Calculated properties

crystal; space group; case; theory; remark; result
titanium tantalum oxide (TiTaO4); P2/c; (010) surface plane, film 5.6 angstroms in thickness; r²SCAN; -; valence band maximum below the vacuum level 4.31 eV
In3Al4As4Sb3; Cm; Mg on the Al site (site 4 of 4), 1/12 substitution; HSE06; -; "calculated largest spacing between adjacent energy levels near the Fermi level 0.322 eV; calculated gap between the highest occupied and lowest unoccupied levels 0.000 eV"
Au-Ag-Zn compound Au2AgZn; R-3m; -; PBEsol; -; volume per atom 16.2 Å³/atom
Ti-Ag compound Ti2Ag; I4/mmm; Cu on the Ti site, 1/18 substitution; r²SCAN; -; "lattice parameter a 2.893 Å; unit cell dimension c 12.10 Å; doped-site bond distance d_avg, averaged over the 12 nearest neighbours 2.840 Å; relative change in volume per atom -1.192 %"
Sr6NiPt; P312; -; r²SCAN; -; B0 20 GPa
strontium palladium copper germanide (Sr2Pd4CuGe3); C222; Ag on the Pd site (site 2 of 3), 1/12 substitution; PET-OMat-S (machine-learned potential); -; substitution energy 1.11 eV
barium disilicide; P4_332; Tl on the Si site, 1/32 substitution; PET-OMat-S (machine-learned potential); -; substitution energy 0.51 eV
RhZn7; Fm-3m; neutral Zn-on-Rh antisite, 32-atom cell, Zn-rich; WC; doubtful: it includes the strain energy of another functional's geometry; ΔEf 0.07 eV
ordered Ta0.4375Nb0.5625; Pm-3m; neutral Ta monovacancy (site 1 of 3), niobium-rich, 32 atoms/cell; r2SCAN-L; doubtful: it includes the strain energy of another functional's geometry; ΔEf 2.36 eV
TaNbCN; P3m1; Pb on the Ta site (next to 6 C), 1/12 substitution; PBEsol; -; substitution energy 8.49 eV
Rh-Pt compound RhPt8; I4/mmm; -; r²SCAN; -; average DOS within approximately ±0.4 eV of the Fermi level 1.538 states/eV per atom
tantalum ruthenium silicide (TaRu3Si2); P4/mmm; -; r²SCAN; -; formation energy per atom -0.58 eV atom⁻¹
Pb6SSe2Te3; P1; Bi on the Te site (site 2 of 3), 1/6 substitution; HSE06; doubtful: it includes the strain energy of another functional's geometry; substitution energy 1.76 eV
LaAuGa5; P4/mmm; neutral La-on-Ga antisite (12-fold site), 28-atom cell; r²SCAN; -; "mean outward displacement of first-shell atoms from the defect site 0.163 Å; maximum change in position of a host atom 0.939 Å"
strontium silver telluride (SrAg2Te2); C2/c; (110) surface plane, film 9.7 angstroms in thickness; SevenNet-0 (machine-learned potential); -; surface energy 0.28 J/m²
Sc4CS3; I4/mmm; -; HSE06; -; average DOS within approximately ±0.4 eV of the Fermi level 0.286 states/eV per atom